First-principles data

With r2SCAN+rVV10, we obtain for the reaction Sc (adatom) + Ga (top layer) → Sc (top layer) + Ga (adatom) (an adatom's exchange into the top layer) on clean GaN(11-20) (1.14 nm² cell) (remark: not checked against measurements) a reaction energy of -1.85 eV and a reaction energy (to the product, at the best site found) of -2.05 eV.